surface of Cl–Si–CH₂–Si–H dimers strained by −1%; VASP (PBE, half hole); Si 2p chemical shift for the left atom 1.24 eV; Si 2p CLS (right atom) 0.26 eV
F–Si–Si–CH3 dimers at +1% strain; VASP (PBE, initial state); Si 2p chemical shift for the left atom 0.76 eV; Si 2p CLS (right atom) -0.04 eV
mixed ClSi–SiH dimer structure (ε = −1%); VASP (PBE, half hole); Si 2p chemical shift for the left atom 0.87 eV; Si 2p CLS (right atom) 0.24 eV
Si–S–Si dimer capped by H₃C– on the left and –OCH₃ on the right under +0.5% applied strain; VASP (PBE, half hole); Si 2p chemical shift for the left atom 0.67 eV
H₂N–Si(μ-CH₂)Si–H dimer unit; r²SCAN ΔSCF with a full core hole; Si 2p chemical shift for the left atom 0.84 eV; Si 2p CLS (right atom) 0.53 eV
surface with H₃C–Si(O)–Si–Br dimers under +1.5% strain; r²SCAN ΔSCF with a full core hole; Si 2p chemical shift for the left atom 0.72 eV; Si 2p CLS (right atom) 0.74 eV
H₂N–Si(O)–Si–OCH₃ surface dimer under +1% strain; Quantum ESPRESSO (PBE, equivalent core); Si 2p chemical shift for the left atom 0.96 eV; Si 2p CLS (right atom) 0.73 eV
surface of HO–Si–CH₂–Si–F dimers at an applied strain of +0.5%; r²SCAN ΔSCF with a full core hole; Si 2p chemical shift for the left atom 0.81 eV; Si 2p CLS (right atom) 1.33 eV
+0.5%-strained H₂N–Si–NH–Si(O)–F dimer structure; VASP (PBE, initial state); Si 2p chemical shift for the left atom 0.26 eV; Si 2p CLS (right atom) 0.91 eV
H₃C–Si(μ-O)Si(O)–NH₂ dimer unit; Quantum ESPRESSO (PBE, equivalent core); Si 2p chemical shift for the left atom 1.31 eV; Si 2p CLS (right atom) 2.13 eV
mixed FSi–SiH dimer structure (ε = −1%); VASP (PBE, half hole); Si 2p chemical shift for the left atom 1.11 eV; Si 2p CLS (right atom) 0.22 eV
F-Si(O)(O)-Si-CH₃ surface dimer at ε = +1%; VASP (PBE, initial state); Si 2p chemical shift for the left atom 1.59 eV; Si 2p CLS (right atom) -0.04 eV
H₃C–Si(μ-O)Si(CH₂)–OH dimer unit; Quantum ESPRESSO (PBE, equivalent core); Si 2p chemical shift for the left atom 1.36 eV; Si 2p CLS (right atom) 1.81 eV
H₂N–Si(CH₂)–O–Si–F surface dimer under +0.5% strain; VASP (PBE, half hole); Si 2p chemical shift for the left atom 1.37 eV; Si 2p CLS (right atom) 2.00 eV
H–Si(CH₂)–CH₂–Si–OH dimers under −1% strain; Quantum ESPRESSO (PBE, equivalent core); Si 2p chemical shift for the left atom 0.57 eV
surface of H–Si–NH–Si–Br dimers strained by +0.5%; VASP (PBE, initial state); Si 2p chemical shift for the left atom -0.05 eV; Si 2p CLS (right atom) 0.88 eV